Calculated properties

Co₉Pt₂Pd (P4/mmm) by EAM (force field) -> cell volume per atom 12.0 Å^3/atom
caesium silver indium chloride double perovskite (Fm3̄m) by DFT-PBEsol -> calculated minimum vertical band gap 0.788 eV
LiBiCr₄O₈ (I4̄m2) by DFT-PBEsol (remark: doubtful) -> orientationally averaged effective hole mass (harmonic average) 1.974 m0
Ti₂CO₂ (I4̄m2), ε_[100] = +2%, uniaxial by DFT-PBEsol -> cell volume per atom 12.6 Å^3/atom